Simulation summary

With DFT-r2SCAN, we obtain for CuScP2Se6 monolayer, CuInP2S6 structure type (relaxed from a polar start, dipole pointing up) (remark: not checked against measurements; another form is lower than the polar one) a VBM energy with the top-side vacuum level set to zero of -5.769 eV and a conduction band minimum relative to the top vacuum level of -3.976 eV.

Calculations on a HfS2 monolayer on a polar CuInP2Se6 monolayer (√3×√3 on 1×1 cells, rotated by 30°, the polar layer strained to fit, the polar layer's dipole away from HfS2, which lies on its side without the Cu) with optB86b-vdW (remark: not checked against measurements) yield a VBM energy with the top-side vacuum level set to zero of -5.662 eV and a conduction band minimum relative to the top vacuum level of -5.319 eV.

With optB86b-vdW, we obtain for a bilayer of GaSe-type Ga2SeTe (Se-Ga-Ga-Te from the bottom) in AbbA CbbC stacking (sites lettered from the bottom, anions in capitals) (remark: not checked against measurements) a VBM energy with the top-side vacuum level set to zero of -4.967 eV and a conduction band minimum relative to the top vacuum level of -4.081 eV.

With DFT-r2SCAN, we obtain for monolayer α-In2Se3-type In2S2Se whose planes run S, In, Se, In, S from the bottom (relaxed from a polar start, fourfold metal below and sixfold above) (remark: not checked against measurements; another form is lower than the polar one) a VBM energy with the top-side vacuum level set to zero of -6.973 eV and a conduction band minimum relative to the top vacuum level of -5.824 eV.

Calculations on 2L MoSSe (SMoSe–SeMoS, AbA BcB stacking) (under a vertical pressure of 8 GPa, sites lettered from the bottom, anions in capitals) with DFT (LDA) (remark: not checked against measurements) yield a VBM energy with the top-side vacuum level set to zero of -5.664 eV and a conduction band minimum relative to the top vacuum level of -4.840 eV.

With rev-vdW-DF2, we obtain for monolayer GaSe-type AlSe on a polar monolayer of CuInP2Se6 (√3×√3 on 1×1 cells, rotated by 30°, the polar layer strained to fit, the polar layer's dipole towards GaSe-type AlSe, which lies on its side with the Cu) (remark: not checked against measurements) a VBM energy with the top-side vacuum level set to zero of -5.656 eV and a conduction band minimum relative to the top vacuum level of -4.709 eV.

Calculations on monolayer AlSe (GaSe type) on monolayer SnS2, parallel-stacked, AbC BccB (sites lettered from the bottom, anions in capitals, strained to a common lattice) with rev-vdW-DF2 (remark: not checked against measurements) yield a VBM energy with the top-side vacuum level set to zero of -6.010 eV and a conduction band minimum relative to the top vacuum level of -5.395 eV.

Calculations on a SnS2 monolayer on a polar CuBiP2S6 monolayer (√3×√3 on 1×1 cells, rotated by 30°, the polar layer strained to fit, the polar layer's dipole away from SnS2, which lies on its side without the Cu) with HSE06 on r2SCAN+rVV10 geometries (remark: not checked against measurements) yield a valence band maximum relative to the vacuum above (at 0.47 of the way from Γ to M in the supercell's folded zone) of -6.840 eV, a wavefunction weight on layer 1 from the bottom at the valence band edge E_v of 97 %, a wavefunction weight on layer 2 from the bottom at the valence band edge E_v of 3 %, a conduction-band minimum referenced to the vacuum level above the slab, at M (folded supercell BZ) of -4.937 eV, a layer 1 character of the conduction-band minimum (bottom layer = 1) of 2 % and a layer 2 character of the conduction-band minimum (bottom layer = 1) of 98 %.